Relaxed structures from a DFT study of interstitial O at the threading edge (a-type) dislocation in GaN (P63mc)

They can include metastable forms and reference structures, such as a clean host or a free molecule. Learned potentials proposed many of the starting structures, and made any amorphous part.

The defect in the perfect supercell (Ga336N336O, charge +1, net moment 1 μB), relaxed in r2SCAN:
673
Lattice="17.5099 -19.2996 0 20.6935 19.2996 0 0 0 10.3674" pbc="T T T"
Ga 15.879 -14.633 0.002
Ga 22.341 -14.615 0
Ga 14.308 -11.916 -0.001
Ga 17.504 -11.915 0.001
Ga 20.699 -11.913 0.002
Ga 23.901 -11.906 -0.001
Ga 7.98 4.613 0.001
Ga 33.417 4.605 0.001
Ga 17.342 -17.262 0.124
N 1.636 1.336 0.114
Ga 3.369 2.052 0.056
N 11.14 -11.942 1.949
N 9.549 -9.187 1.946
N 12.729 -9.179 1.948
N 25.476 -9.178 1.949
N 7.957 -6.432 1.945
N 11.138 -6.426 1.947
N 14.323 -6.426 1.948
N 17.509 -6.425 1.948
N 20.694 -6.425 1.948
N 23.88 -6.426 1.948
N 27.065 -6.426 1.947
N 30.247 -6.431 1.945
N 6.362 -3.675 1.943
N 9.546 -3.671 1.947
N 12.731 -3.671 1.947
N 15.916 -3.671 1.947
N 19.101 -3.671 1.947
N 22.286 -3.672 1.946
N 25.471 -3.672 1.946
N 28.656 -3.673 1.946
N 31.838 -3.676 1.946
N 1.587 -1.001 1.913
N 4.76 -0.902 1.943
N 11.138 -0.915 1.948
N 14.323 -0.916 1.947
N 17.508 -0.917 1.946
N 20.694 -0.918 1.946
N 23.879 -0.918 1.946
N 27.063 -0.918 1.946
N 30.247 -0.918 1.947
N 36.611 -0.915 1.944
N 12.734 1.84 1.948
N 15.917 1.838 1.946
N 19.101 1.836 1.945
N 22.286 1.836 1.945
N 25.47 1.837 1.945
N 28.652 1.838 1.947
N 31.83 1.841 1.949
N 11.146 4.6 1.949
N 14.326 4.594 1.946
N 17.509 4.591 1.945
N 20.694 4.59 1.944
N 23.878 4.59 1.944
N 27.062 4.592 1.946
N 30.244 4.596 1.948
N 15.918 7.347 1.945
N 19.101 7.343 1.943
N 22.286 7.342 1.943
N 25.47 7.345 1.944
N 28.653 7.349 1.946
N 9.557 7.361 1.949
N 12.737 7.354 1.947
N 11.147 10.114 1.947
N 14.327 10.108 1.945
N 17.508 10.098 1.943
N 20.693 10.095 1.942
N 23.878 10.095 1.942
N 27.063 10.1 1.944
N 19.097 12.845 1.942
N 22.285 12.845 1.939
N 25.472 12.849 1.943
N 15.918 12.863 1.944
N 17.51 15.618 1.943
N 20.684 15.587 1.937
N 23.884 15.593 1.938
N 17.4 -17.386 2.049
N 15.903 -14.669 1.957
N 19.104 -14.704 1.957
N 22.307 -14.674 1.957
N 14.316 -11.928 1.952
N 17.507 -11.934 1.955
N 20.698 -11.934 1.956
N 23.891 -11.927 1.953
N 15.916 -9.18 1.95
N 19.102 -9.179 1.951
N 22.289 -9.179 1.95
N 7.952 -0.912 1.952
N 33.428 -0.918 1.95
N 9.555 1.846 1.95
N 34.997 1.845 1.952
O 3.325 1.943 2.044
N 6.38 1.854 1.953
N 7.966 4.606 1.954
N 33.424 4.604 1.953
Ga 1.516 0.89 2.358
Ga 14.316 -15.614 2.594
Ga 17.482 -15.559 2.644
Ga 12.728 -12.857 2.591
Ga 15.903 -12.834 2.598
Ga 19.099 -12.834 2.595
Ga 22.303 -12.821 2.6
Ga 11.14 -10.104 2.587
Ga 14.32 -10.09 2.591
Ga 17.508 -10.089 2.592
Ga 20.696 -10.087 2.592
Ga 23.886 -10.085 2.591
Ga 27.067 -10.099 2.588
Ga 9.55 -7.351 2.585
Ga 12.731 -7.342 2.587
Ga 15.916 -7.339 2.588
Ga 19.102 -7.337 2.588
Ga 22.288 -7.337 2.588
Ga 25.474 -7.339 2.587
Ga 28.655 -7.347 2.585
Ga 4.783 -4.62 2.585
Ga 7.96 -4.598 2.584
Ga 11.141 -4.591 2.586
Ga 14.325 -4.588 2.586
Ga 17.509 -4.586 2.586
Ga 20.694 -4.586 2.586
Ga 23.879 -4.587 2.586
Ga 27.063 -4.589 2.585
Ga 30.244 -4.594 2.585
Ga 3.193 -1.876 2.582
Ga 6.371 -1.847 2.586
Ga 9.552 -1.837 2.588
Ga 12.734 -1.835 2.586
Ga 15.917 -1.833 2.585
Ga 19.102 -1.833 2.585
Ga 22.286 -1.833 2.585
Ga 25.47 -1.834 2.585
Ga 28.653 -1.836 2.585
Ga 31.833 -1.84 2.587
Ga 35.013 -1.847 2.583
Ga 4.879 0.884 2.642
Ga 7.983 0.922 2.595
Ga 11.15 0.921 2.588
Ga 14.328 0.921 2.586
Ga 17.51 0.92 2.584
Ga 20.694 0.92 2.584
Ga 23.878 0.919 2.584
Ga 27.06 0.919 2.585
Ga 30.239 0.919 2.587
Ga 33.41 0.919 2.593
Ga 36.552 0.91 2.627
Ga 6.387 3.696 2.602
Ga 9.561 3.684 2.592
Ga 12.739 3.678 2.587
Ga 15.919 3.675 2.585
Ga 19.102 3.673 2.583
Ga 22.286 3.673 2.583
Ga 25.469 3.673 2.584
Ga 28.652 3.675 2.586
Ga 31.832 3.679 2.59
Ga 7.971 6.449 2.592
Ga 11.149 6.439 2.588
Ga 14.327 6.432 2.585
Ga 17.509 6.428 2.583
Ga 20.693 6.426 2.583
Ga 23.878 6.426 2.583
Ga 27.062 6.428 2.584
Ga 30.243 6.433 2.587
Ga 12.737 9.192 2.585
Ga 15.916 9.183 2.584
Ga 19.1 9.179 2.582
Ga 22.285 9.177 2.582
Ga 25.471 9.18 2.583
Ga 28.654 9.185 2.585
Ga 14.325 11.945 2.584
Ga 17.503 11.932 2.583
Ga 20.69 11.928 2.58
Ga 23.879 11.929 2.581
Ga 27.066 11.934 2.584
Ga 15.914 14.699 2.583
Ga 19.088 14.677 2.584
Ga 22.283 14.677 2.576
Ga 20.663 17.419 2.579
Ga 20.715 -15.483 2.656
N 1.604 0.918 4.415
N 14.328 -15.621 4.548
N 12.735 -12.861 4.543
N 15.916 -12.851 4.55
N 19.104 -12.851 4.547
N 22.29 -12.851 4.55
N 11.143 -10.106 4.54
N 14.324 -10.097 4.543
N 17.51 -10.097 4.544
N 20.695 -10.096 4.544
N 23.88 -10.096 4.543
N 27.062 -10.103 4.54
N 9.551 -7.35 4.538
N 12.732 -7.344 4.54
N 15.917 -7.343 4.54
N 19.102 -7.342 4.541
N 22.287 -7.342 4.54
N 25.471 -7.343 4.54
N 28.654 -7.349 4.538
N 4.782 -4.608 4.535
N 7.958 -4.594 4.537
N 11.14 -4.59 4.539
N 14.324 -4.588 4.539
N 17.509 -4.588 4.539
N 20.694 -4.588 4.539
N 23.879 -4.588 4.538
N 27.063 -4.59 4.538
N 30.245 -4.594 4.538
N 3.199 -1.858 4.521
N 6.363 -1.836 4.539
N 9.546 -1.834 4.54
N 12.731 -1.834 4.539
N 15.916 -1.834 4.538
N 19.101 -1.834 4.538
N 22.286 -1.834 4.538
N 25.471 -1.835 4.538
N 28.655 -1.836 4.538
N 31.838 -1.838 4.539
N 35.019 -1.843 4.538
N 7.956 0.925 4.547
N 11.14 0.922 4.541
N 14.324 0.921 4.539
N 17.509 0.92 4.537
N 20.693 0.92 4.537
N 23.878 0.92 4.537
N 27.063 0.92 4.538
N 30.246 0.92 4.54
N 33.429 0.92 4.546
N 9.551 3.68 4.544
N 12.733 3.677 4.54
N 15.917 3.675 4.537
N 19.101 3.674 4.536
N 22.286 3.674 4.536
N 25.471 3.674 4.537
N 28.655 3.675 4.539
N 31.838 3.677 4.543
N 7.961 6.441 4.545
N 11.143 6.436 4.54
N 14.325 6.431 4.538
N 17.508 6.429 4.536
N 20.693 6.428 4.535
N 23.879 6.428 4.536
N 27.063 6.43 4.537
N 30.247 6.433 4.54
N 12.734 9.191 4.538
N 15.915 9.185 4.536
N 19.1 9.182 4.535
N 22.286 9.181 4.534
N 25.472 9.183 4.535
N 28.656 9.187 4.537
N 14.325 11.946 4.537
N 17.505 11.937 4.535
N 20.692 11.935 4.533
N 23.879 11.936 4.533
N 27.065 11.94 4.536
N 15.917 14.701 4.536
N 19.095 14.689 4.534
N 22.285 14.689 4.527
N 20.678 17.441 4.519
N 17.511 -15.592 4.576
N 20.698 -15.6 4.566
N 4.783 0.921 4.556
N 36.599 0.911 4.565
N 6.37 3.683 4.552
Ga 17.517 -17.461 5.12
Ga 1.59 -0.937 5.092
Ga 3.168 1.838 5.135
Ga 15.902 -14.685 5.197
Ga 19.096 -14.675 5.208
Ga 22.306 -14.68 5.2
Ga 11.14 -11.943 5.18
Ga 14.318 -11.932 5.183
Ga 17.506 -11.928 5.186
Ga 20.696 -11.926 5.187
Ga 23.888 -11.928 5.184
Ga 9.55 -9.189 5.177
Ga 12.73 -9.181 5.179
Ga 15.915 -9.177 5.181
Ga 19.102 -9.175 5.182
Ga 22.289 -9.174 5.182
Ga 25.476 -9.177 5.18
Ga 7.959 -6.436 5.176
Ga 11.14 -6.428 5.177
Ga 14.324 -6.425 5.178
Ga 17.509 -6.423 5.179
Ga 20.695 -6.422 5.179
Ga 23.88 -6.423 5.178
Ga 27.065 -6.426 5.178
Ga 30.246 -6.432 5.176
Ga 6.367 -3.683 5.176
Ga 9.55 -3.675 5.178
Ga 12.733 -3.672 5.178
Ga 15.917 -3.67 5.178
Ga 19.102 -3.669 5.178
Ga 22.287 -3.669 5.177
Ga 25.471 -3.671 5.177
Ga 28.654 -3.673 5.177
Ga 31.836 -3.677 5.176
Ga 4.774 -0.932 5.187
Ga 7.96 -0.919 5.181
Ga 11.143 -0.917 5.179
Ga 14.326 -0.916 5.178
Ga 17.51 -0.916 5.177
Ga 20.694 -0.916 5.176
Ga 23.878 -0.917 5.176
Ga 27.062 -0.917 5.177
Ga 30.245 -0.919 5.178
Ga 33.427 -0.921 5.179
Ga 36.606 -0.931 5.185
Ga 9.557 1.844 5.183
Ga 12.737 1.84 5.179
Ga 15.919 1.839 5.177
Ga 19.102 1.837 5.176
Ga 22.286 1.837 5.176
Ga 25.47 1.837 5.176
Ga 28.652 1.838 5.178
Ga 31.833 1.839 5.182
Ga 35.012 1.843 5.197
Ga 6.379 1.85 5.201
Ga 7.971 4.608 5.186
Ga 11.149 4.601 5.18
Ga 14.328 4.595 5.177
Ga 17.511 4.592 5.176
Ga 20.694 4.59 5.175
Ga 23.878 4.59 5.175
Ga 27.061 4.592 5.176
Ga 30.243 4.596 5.179
Ga 33.423 4.601 5.183
Ga 15.918 7.348 5.176
Ga 19.101 7.344 5.174
Ga 22.286 7.343 5.174
Ga 25.47 7.345 5.175
Ga 28.653 7.349 5.177
Ga 9.558 7.362 5.181
Ga 12.738 7.355 5.178
Ga 11.147 10.115 5.178
Ga 14.327 10.108 5.176
Ga 17.508 10.099 5.174
Ga 20.692 10.095 5.173
Ga 23.878 10.096 5.173
Ga 27.062 10.1 5.175
Ga 19.098 12.848 5.172
Ga 22.284 12.847 5.17
Ga 25.472 12.849 5.173
Ga 15.917 12.861 5.175
Ga 17.506 15.615 5.175
Ga 20.689 15.598 5.165
Ga 23.877 15.597 5.167
N 1.59 -0.982 7.04
N 17.52 -17.452 7.101
N 15.913 -14.69 7.144
N 22.294 -14.687 7.145
N 11.142 -11.943 7.133
N 14.322 -11.935 7.135
N 17.51 -11.934 7.138
N 20.696 -11.933 7.139
N 23.885 -11.933 7.135
N 9.55 -9.188 7.13
N 12.731 -9.182 7.132
N 15.916 -9.18 7.134
N 19.102 -9.179 7.135
N 22.288 -9.179 7.134
N 25.475 -9.18 7.132
N 7.958 -6.433 7.129
N 11.139 -6.428 7.13
N 14.323 -6.426 7.131
N 17.509 -6.425 7.132
N 20.694 -6.425 7.132
N 23.88 -6.426 7.131
N 27.065 -6.427 7.13
N 30.247 -6.431 7.129
N 6.364 -3.675 7.13
N 9.547 -3.672 7.13
N 12.731 -3.671 7.131
N 15.916 -3.671 7.13
N 19.101 -3.671 7.13
N 22.287 -3.672 7.13
N 25.472 -3.672 7.13
N 28.656 -3.673 7.13
N 31.839 -3.675 7.129
N 4.768 -0.913 7.141
N 7.952 -0.916 7.134
N 11.138 -0.916 7.132
N 14.323 -0.916 7.13
N 17.508 -0.917 7.13
N 20.694 -0.918 7.129
N 23.879 -0.918 7.129
N 27.064 -0.918 7.13
N 30.249 -0.918 7.131
N 33.433 -0.919 7.133
N 36.617 -0.919 7.139
N 9.547 1.843 7.136
N 12.732 1.84 7.131
N 15.916 1.838 7.129
N 19.101 1.836 7.128
N 22.286 1.836 7.128
N 25.471 1.836 7.129
N 28.656 1.838 7.131
N 31.841 1.839 7.135
N 35.028 1.842 7.15
N 3.176 1.851 7.114
N 7.962 4.603 7.138
N 11.143 4.599 7.133
N 14.326 4.594 7.13
N 17.509 4.591 7.128
N 20.694 4.59 7.128
N 23.879 4.59 7.128
N 27.063 4.592 7.129
N 30.247 4.595 7.132
N 33.429 4.6 7.136
N 15.917 7.347 7.128
N 19.101 7.343 7.127
N 22.286 7.342 7.127
N 25.471 7.344 7.128
N 28.654 7.349 7.129
N 9.555 7.359 7.133
N 12.736 7.354 7.13
N 11.146 10.114 7.13
N 14.327 10.108 7.129
N 17.508 10.098 7.126
N 20.693 10.094 7.125
N 23.879 10.095 7.126
N 27.063 10.1 7.127
N 19.098 12.846 7.123
N 22.285 12.844 7.123
N 25.472 12.849 7.124
N 15.918 12.863 7.128
N 17.511 15.621 7.129
N 20.689 15.59 7.115
N 23.881 15.592 7.116
N 19.105 -14.685 7.155
N 6.359 1.845 7.152
Ga 1.585 0.86 7.606
Ga 3.182 -1.874 7.739
Ga 20.686 17.423 7.738
Ga 14.321 -15.615 7.781
Ga 17.505 -15.61 7.761
Ga 20.699 -15.599 7.76
Ga 12.731 -12.859 7.773
Ga 15.912 -12.845 7.774
Ga 19.102 -12.838 7.784
Ga 22.293 -12.837 7.774
Ga 11.141 -10.105 7.77
Ga 14.322 -10.095 7.772
Ga 17.508 -10.09 7.774
Ga 20.696 -10.088 7.774
Ga 23.884 -10.089 7.772
Ga 27.066 -10.1 7.771
Ga 9.551 -7.351 7.768
Ga 12.732 -7.344 7.77
Ga 15.916 -7.34 7.771
Ga 19.102 -7.337 7.771
Ga 22.288 -7.338 7.771
Ga 25.473 -7.34 7.77
Ga 28.655 -7.347 7.769
Ga 4.783 -4.619 7.76
Ga 7.96 -4.598 7.768
Ga 11.142 -4.591 7.769
Ga 14.325 -4.588 7.769
Ga 17.509 -4.586 7.77
Ga 20.694 -4.586 7.769
Ga 23.879 -4.586 7.769
Ga 27.063 -4.589 7.769
Ga 30.245 -4.594 7.768
Ga 6.367 -1.841 7.773
Ga 9.551 -1.837 7.77
Ga 12.734 -1.835 7.77
Ga 15.917 -1.833 7.769
Ga 19.102 -1.833 7.769
Ga 22.286 -1.833 7.768
Ga 25.471 -1.834 7.768
Ga 28.654 -1.836 7.769
Ga 31.837 -1.839 7.769
Ga 35.019 -1.843 7.772
Ga 4.762 0.926 7.769
Ga 7.964 0.92 7.773
Ga 11.145 0.921 7.771
Ga 14.327 0.921 7.769
Ga 17.51 0.92 7.768
Ga 20.694 0.92 7.768
Ga 23.878 0.919 7.768
Ga 27.062 0.919 7.769
Ga 30.245 0.919 7.77
Ga 33.428 0.917 7.772
Ga 36.627 0.923 7.769
Ga 6.377 3.69 7.781
Ga 9.557 3.682 7.773
Ga 12.737 3.678 7.77
Ga 15.919 3.675 7.768
Ga 19.102 3.673 7.767
Ga 22.286 3.673 7.767
Ga 25.47 3.673 7.768
Ga 28.653 3.675 7.769
Ga 31.835 3.678 7.772
Ga 7.967 6.447 7.774
Ga 11.147 6.438 7.771
Ga 14.327 6.431 7.768
Ga 17.509 6.427 7.767
Ga 20.693 6.426 7.766
Ga 23.878 6.426 7.766
Ga 27.062 6.428 7.768
Ga 30.244 6.433 7.77
Ga 12.736 9.192 7.769
Ga 15.916 9.183 7.766
Ga 19.099 9.178 7.765
Ga 22.285 9.177 7.765
Ga 25.471 9.179 7.766
Ga 28.655 9.185 7.768
Ga 14.325 11.946 7.767
Ga 17.504 11.932 7.764
Ga 20.69 11.928 7.763
Ga 23.879 11.929 7.763
Ga 27.066 11.934 7.765
Ga 15.916 14.7 7.767
Ga 19.091 14.679 7.758
Ga 22.283 14.676 7.758
N 1.592 0.415 9.48
N 14.324 -15.613 9.736
N 17.479 -15.526 9.716
N 20.742 -15.503 9.728
N 12.733 -12.859 9.727
N 15.905 -12.817 9.726
N 19.104 -12.832 9.737
N 22.305 -12.808 9.727
N 11.143 -10.105 9.723
N 14.32 -10.087 9.724
N 17.509 -10.087 9.727
N 20.696 -10.086 9.727
N 23.886 -10.082 9.724
N 27.064 -10.101 9.724
N 9.552 -7.35 9.721
N 12.731 -7.341 9.723
N 15.916 -7.339 9.724
N 19.102 -7.337 9.724
N 22.287 -7.338 9.724
N 25.473 -7.338 9.723
N 28.654 -7.348 9.722
N 4.805 -4.642 9.712
N 7.96 -4.594 9.721
N 11.14 -4.589 9.722
N 14.324 -4.587 9.723
N 17.509 -4.586 9.723
N 20.694 -4.586 9.722
N 23.879 -4.587 9.722
N 27.063 -4.588 9.722
N 30.245 -4.593 9.721
N 3.24 -1.951 9.697
N 6.36 -1.83 9.727
N 9.546 -1.834 9.724
N 12.731 -1.833 9.723
N 15.916 -1.833 9.722
N 19.101 -1.833 9.721
N 22.286 -1.833 9.721
N 25.471 -1.834 9.721
N 28.656 -1.835 9.722
N 31.839 -1.838 9.723
N 35.024 -1.835 9.725
N 7.964 0.921 9.727
N 11.143 0.921 9.724
N 14.325 0.921 9.722
N 17.509 0.92 9.721
N 20.694 0.92 9.72
N 23.879 0.92 9.72
N 27.063 0.92 9.721
N 30.247 0.919 9.723
N 33.429 0.918 9.725
N 36.641 0.939 9.736
N 6.377 3.692 9.737
N 9.555 3.681 9.727
N 12.734 3.677 9.723
N 15.917 3.675 9.721
N 19.101 3.674 9.72
N 22.286 3.673 9.72
N 25.471 3.674 9.72
N 28.655 3.675 9.722
N 31.837 3.677 9.726
N 7.965 6.446 9.728
N 11.145 6.436 9.724
N 14.324 6.43 9.721
N 17.508 6.427 9.72
N 20.693 6.426 9.719
N 23.879 6.426 9.719
N 27.064 6.428 9.72
N 30.247 6.432 9.723
N 12.734 9.191 9.722
N 15.912 9.181 9.719
N 19.098 9.178 9.718
N 22.286 9.178 9.718
N 25.473 9.179 9.719
N 28.659 9.183 9.72
N 14.324 11.945 9.72
N 17.496 11.925 9.717
N 20.688 11.926 9.716
N 23.883 11.926 9.716
N 27.074 11.928 9.718
N 15.914 14.701 9.72
N 19.069 14.653 9.71
N 22.285 14.666 9.714
N 20.631 17.342 9.695
N 4.762 0.944 9.751
Ga 19.096 -14.66 10.365
Ga 11.137 -11.942 10.363
Ga 9.549 -9.189 10.36
Ga 12.727 -9.175 10.363
Ga 15.913 -9.172 10.364
Ga 19.101 -9.168 10.365
Ga 22.291 -9.169 10.364
Ga 25.48 -9.17 10.363
Ga 7.96 -6.437 10.359
Ga 11.14 -6.427 10.361
Ga 14.323 -6.423 10.362
Ga 17.509 -6.42 10.363
Ga 20.695 -6.419 10.363
Ga 23.881 -6.421 10.362
Ga 27.066 -6.423 10.361
Ga 30.246 -6.431 10.36
Ga 6.369 -3.684 10.356
Ga 9.551 -3.675 10.361
Ga 12.733 -3.671 10.361
Ga 15.917 -3.669 10.361
Ga 19.102 -3.668 10.361
Ga 22.287 -3.668 10.361
Ga 25.471 -3.67 10.361
Ga 28.654 -3.672 10.36
Ga 31.835 -3.677 10.36
Ga 1.583 -1.258 10.36
Ga 4.759 -0.93 10.356
Ga 7.96 -0.92 10.365
Ga 11.143 -0.917 10.362
Ga 14.326 -0.916 10.361
Ga 17.51 -0.916 10.36
Ga 20.694 -0.916 10.36
Ga 23.878 -0.916 10.36
Ga 27.062 -0.917 10.36
Ga 30.245 -0.918 10.362
Ga 33.427 -0.922 10.364
Ga 36.622 -0.926 10.358
Ga 9.563 1.844 10.364
Ga 12.738 1.84 10.362
Ga 15.919 1.838 10.36
Ga 19.102 1.837 10.359
Ga 22.286 1.837 10.359
Ga 25.47 1.837 10.36
Ga 28.652 1.838 10.361
Ga 31.832 1.839 10.364
Ga 35.002 1.842 10.366
Ga 6.402 1.852 10.364
Ga 11.151 4.601 10.363
Ga 14.329 4.594 10.361
Ga 17.511 4.591 10.359
Ga 20.694 4.589 10.358
Ga 23.878 4.589 10.359
Ga 27.061 4.591 10.36
Ga 30.242 4.595 10.363
Ga 15.917 7.345 10.359
Ga 19.101 7.341 10.358
Ga 22.286 7.34 10.358
Ga 25.47 7.342 10.359
Ga 28.653 7.347 10.361
Ga 9.562 7.365 10.364
Ga 12.739 7.355 10.361
Ga 11.148 10.116 10.361
Ga 14.327 10.107 10.359
Ga 17.504 10.091 10.358
Ga 20.691 10.088 10.357
Ga 23.879 10.088 10.357
Ga 27.066 10.093 10.359
Ga 19.086 12.825 10.357
Ga 22.285 12.827 10.354
Ga 25.482 12.827 10.357
Ga 15.915 12.86 10.358
Ga 20.656 15.526 10.353
Ga 23.908 15.528 10.354
Ga 17.505 15.615 10.356
